{"compound": "monoclinic HfO2", "space_group": "P21/c, no. 14", "system": "C_O-F_O associate, ground-state structure at each charge state q", "method": "HSE06", "remark": "not checked against measurements", "lowest principal value of the elastic dipole tensor for q = -1, EF = E_VBM (positive = expansive) [eV]": 5.7, "median eigenvalue of Pij for q = -1 and EF = Ev (positive = lattice expansion) [eV]": 6.5, "elastic dipole tensor, max. principal value (q = -1, EF at VBM, > 0 for expansion) [eV]": 12.8}
{"compound": "gaseous CoCl2(SMe2)", "system": "name: dichloro(dimethyl sulfide)cobalt", "method": "ωB97M-V without VV10//ωB97X-D3(BJ)", "remark": "not checked against measurements", "static isotropic electronic polarizability α_iso [Å3]": 15.2}
{"compound": "SiCl2 adsorbed on bare Cu(111)", "system": "coverage 1.14 per nm², intact", "method": "r²SCAN+rVV10", "remark": "a lower site may have been missed; at best metastable, as a reacted form is lower in r2SCAN+rVV10", "adsorbate charge state from Bader charge analysis (net charge, electron gain negative) [e]": 0.06, "work function change upon adsorption [eV]": 0.18}
{"compound": "sinoite (N2OSi2)", "system": "F_O, charge -1, atom: F with 1 Si at 1.77 Å, part of the defect", "method": "r²SCAN ΔSCF", "remark": "such values missed their lab check, which had only other elements", "F 1s BE shift referenced to the fluorine-on-oxygen defect with charge +1 [eV]": -5.83, "initial-state contribution to the F 1s core-level shift relative to substitutional F on the O site in charge state +1 [eV]": -5.42, "core-hole screening contribution to the F 1s binding-energy shift with respect to substitutional F_O with charge +1 [eV]": -0.41}
{"compound": "hydroxylated (101) surface of α-cristobalite SiO2, 4.9 OH nm⁻², all single silanols", "system": "reaction O-H* + AlMe2Cl → O-AlMeCl* + CH4 (first ligand exchange), lateral cell area of 1.63 nm²", "method": "ωB97M-V//r²SCAN+rVV10", "remark": "not checked against measurements", "precursor-state adsorption energy before reaction (negative = bound) [eV]": -1.40, "ΔE_rxn from the separated reactants to the separated products [eV]": -2.77, "reaction energy from separated reactants to adsorbed products, before desorption [eV]": -2.94, "E_des of the gaseous product [eV]": 0.17}
{"compound": "a-InGaZnO4 obtained at a quenching rate of 270 K ps⁻¹", "system": "O atom (bonded to 2 In and 2 Zn; 3.53 Å from the defect) at interstitial H (charge +1; as a hydroxyl; nearest metals Zn at 2.5 Å, In at 2.8 Å, In at 2.8 Å, Ga at 3.0 Å and In at 3.1 Å)", "method": "LAK on r²SCAN geometries", "remark": "such values missed their lab check; a learned potential made the glass", "C_Q (e²qQ/h) of ¹⁷O [MHz]": 2.83}
{"compound": "Cl-covered Si(001)-2×1", "system": "reaction GeCl2(g) + Cl* → GeCl3* (insertion in a surface bond) at a surface Si atom, 2.36 nm² cell", "method": "transition-state theory on r²SCAN+rVV10", "remark": "not checked against measurements", "log10 k for the surface reaction of the adsorbed reactant (k in s⁻¹, 800 °C)": 7.7, "log10 k for the surface reaction of the adsorbed reactant (k in s⁻¹, 1000 °C)": 8.3}
{"compound": "pristine Ru(0001)", "system": "reaction PhCOOH → C7H5O2* + H* (by C-H scission; PhCOOH = benzoic acid), slab cell with a surface area of 1.01 nm²", "method": "rev-vdW-DF2//r²SCAN+rVV10", "remark": "r2SCAN+rVV10 missed its lab check on barriers", "Ea from the adsorbed state [eV]": 0.86, "saddle-point energy relative to the isolated reactants [eV]": -2.01}
{"compound": "PCl3 adsorbed on the clean, buckled-dimer Ge(100)-p(2×2) surface", "system": "molecular adsorption, coverage 0.78 nm⁻²", "method": "HSE06-D3//r²SCAN+rVV10", "remark": "the same calculation in r2SCAN+rVV10 missed its lab check; at best metastable, as a reacted form is lower in r2SCAN+rVV10", "adsorption energy E_ads (negative = exothermic) [eV]": -1.09}
{"compound": "Pt8Ti", "space_group": "I4/mmm, no. 139", "system": "(100) single crystal, in-plane transport perpendicular to [001], fully diffuse surface scattering (p = 0)", "method": "r²SCAN + a Boltzmann size-effect model", "remark": "not checked against measurements; its bulk resistivity comes from a calculation that missed its lab check", "resistivity of a 5 nm wide square wire at 295 K [uOhm cm]": 27.7, "resistivity of a 10 nm wide square wire at 295 K [uOhm cm]": 20.4, "resistivity of a 20 nm wide square wire at 295 K [uOhm cm]": 16.6}
{"compound": "amorphous In-Ga-Zn oxide (In:Ga:Zn = 2:1:3)", "system": "O atom (bonded to 2 In and 1 Ga; 2.88 Å from the defect) at an O vacancy holding one H (charge +1; as H on metal; the missing O was bonded to 1 In, 1 Ga and 2 Zn; nearest metals Ga at 1.8 Å, Zn at 2.0 Å, Zn at 2.4 Å, In at 2.6 Å and Zn at 3.5 Å)", "method": "r²SCAN", "remark": "such values missed their lab check; a learned potential made the glass", "C_Q (e²qQ/h) of ¹⁷O [MHz]": 4.67, "asymmetry parameter η of the electric field gradient tensor": 0.36}
{"compound": "bare (001)-oriented monoclinic WO3 surface", "system": "ordered monolayer of the thiol C6H6S (R-SH → RS* + H*, R = phenyl, H* on a surface anion), 1.84 molecules/nm², 1 per cell", "method": "r²SCAN+rVV10 on rev-vdW-DF2 geometries", "remark": "not checked against measurements; protons moved, so the layer isn't quite the equation's product", "monolayer formation energy per molecule from the uncoated substrate and the vapor (negative values favorable) [eV]": -1.12}
{"compound": "loss of H⁺ from [Pd(NH3)3(H2O)]²⁺ to form [Pd(NH3)3(OH)]⁺ in aqueous solution", "method": "ωB97M-V/SMD//B3LYP-D4 with 12 explicit outer waters", "remark": "this method missed its lab check; the method's mean absolute error on like measurements is 1.6 log units", "pKa value at 25 °C": 5.7, "standard Gibbs free energy of reaction at 25 °C [kJ/mol]": 32.4}
{"compound": "O penetration into Rh(111)", "system": "initial state: most stable subsurface site down to 2.15 Å, final state: most stable site 2.15–4.3 Å deep, moving atom: the most weakly adsorbed of 6 O per cell (10.6 nm⁻²), others remain adsorbed", "method": "RPBE on rescaled rev-vdW-DF2 geometries", "remark": "not checked against measurements", "overall energy barrier without zero-point correction [eV]": 1.83}
{"compound": "Ru_4 cluster on the clean TaC(100) surface", "system": "minimum-energy configuration found, non-reacted with the surface", "method": "PBEsol", "remark": "the same calculation in r2SCAN+rVV10 missed its lab check; its magnetic state differs between methods", "Eb/n relative to isolated adatoms (positive = attractive) [eV]": 0.80, "reaction energy for cluster(N) → cluster(N−1) + isolated adatom, all adsorbed [eV]": 1.14, "per-atom energy with the bulk metal as zero [eV]": 1.30, "E_bind per atom, free-atom reference (positive = stable) [eV]": 6.46, "E_frag (2 + 2 atoms, fragments adsorbed) [eV]": 1.22}
{"compound": "the reaction SiF2I2* → SiFI2* + F* on Si-terminated tetragonal WSi2(112)", "method": "optB88-vdW//rev-vdW-DF2", "remark": "the same calculation in rev-vdW-DF2 missed its lab check; a lower path, on which other bonds change too, may exist", "Ea from the adsorbed reactant [eV]": 0.78, "saddle-point energy with respect to the gaseous reactant [eV]": 0.12}
{"compound": "hydroxylated (-111) surface of monoclinic ZrO2 with 4.5 bridging OH groups per nm²", "system": "band of the skeletal bend at Zr bonded to Cl and six O (mixed with the Hf-O stretch of O bonded to Hf and two Zr; bend of OH bonded to Hf and Zr; one mode per cell) at the reacting site after the step O-H* + HfCl4 → O-HfCl3* + HCl, A_cell = 1.3 nm²", "method": "r²SCAN+rVV10", "remark": "not checked against measurements; the product may have lower forms", "absolute IR intensity A per cell (E-field perpendicular to the surface) [km/mol]": 110}
{"compound": "product complex of the gas-phase reaction MoOF4 + Si(OH)3(Si(OH)3) → MoO(Si(OH)3)F3 + SiF(OH)3", "system": "singlet; second reactant: a molecular model of an oxygen vacancy, which is an Si-Si bond; surface modeled: silica", "method": "PW6B95-D3(BJ)//ωB97X-D3(BJ)", "remark": "not checked against measurements", "enthalpy relative to the separated reactants at 298 K [kJ/mol]": -155.8}
{"compound": "CH3/TiN(100) adsorption system with a bare substrate", "system": "molecular adsorption, coverage 0.86 nm⁻²", "method": "vdW-DF2", "shortest adsorbate–surface C–Ti distance [Å]": 2.19}
{"compound": "hydrogenated amorphous silicon carbonitride (SiCN:H) with 39% H (modelled as Si36N22C28H54)", "system": "reaction Si-CH3 + NH3 → Si-NH2 + CH4 of one molecule with one Si-CH3 bond, at one 1.87 Å bond picked for a low transition state, with the attacked Si bonded to 2 N and 2 C, and the leaving C to 3 H and 1 Si at angles of 109°, 110° and 114° to the bond", "method": "r²SCAN+rVV10", "remark": "this method missed its lab check on reaction energies; the glass is a bond-switching model", "reaction energy ΔE (from the isolated molecule and bare glass, byproduct released as gas, negative if favorable) [eV]": -0.90}
{"compound": "short-circuited metal-ferroelectric-metal capacitor of P4mm KNbO3(001) with SrO-terminated SrNbO3(001) as the metal", "system": "single-domain NbO2-terminated slab, 17 cation layers thick, cubic perovskite SrNbO3 constrained to the slab's in-plane lattice, abrupt contacts", "method": "spin-polarized r²SCAN+rVV10 on geometries relaxed without spin", "remark": "the same calculation in r2SCAN+rVV10 missed its lab check; sensitive to the k-mesh; carriers spilled into the film in r2SCAN+rVV10, so barriers and fields reflect a pinned band edge, not the interface; rough, as the potential in the film isn't linear; includes any change in the interface's bonding", "ferroelectric modulation of the electron barrier height (polarisation away from minus towards the electrode) [eV]": -0.11}
{"compound": "amorphous phase of In-Ga-Zn-O with 10:1:1 cation stoichiometry", "system": "O atom (bonded to 3 In and 1 Ga; 3.83 Å from the defect) at interstitial H (charge -1; as H on metal; nearest metals In at 1.8 Å, In at 2.0 Å, Ga at 3.2 Å, In at 3.3 Å and Zn at 3.5 Å)", "method": "LAK on r²SCAN geometries", "remark": "such values missed their lab check; a learned potential made the glass; usually not the lowest form at this charge", "C_Q (e²qQ/h) of ¹⁷O [MHz]": 1.52}
{"compound": "the reaction cyclo[C(CH3)(NCH3)N(CH3)SiH]* → SiHC(CH3)(NCH3)2* on Ir(111)", "method": "rev-vdW-DF2", "remark": "this method missed its lab check; a bond is so stretched that an adsorbate may be little more than its pieces; only an estimate, as no saddle converged; a reactant or product has no intact minimum; further bonds break past the saddle", "Ea from the adsorbed reactant [eV]": 1.17}
{"compound": "bare C54-phase TiSi2(001)", "system": "surface Ti atom (bonded to H and 7 Si, and to C of the adsorbate; 0.1 Å below the adsorbate-free surface's top heavy atom) beside reacted Ta(NtBu)(NEt2)3 (split into C12H29N3Ta (on Si and Ti) and C4H10N (on Si and Ti)), coverage 0.64 × 10¹⁴ cm⁻²", "method": "PBEsol ΔSCF on r²SCAN+rVV10 geometries", "remark": "its lab check passed, but had no case like this; the thin slab distorts; the surface is metastable, as it has a lower form; its calibration, in a metal, may not carry over; other products may be lower", "EB(Ti 2p3/2) (EF = 0, calibrated to one experimental line) [eV]": 453.59}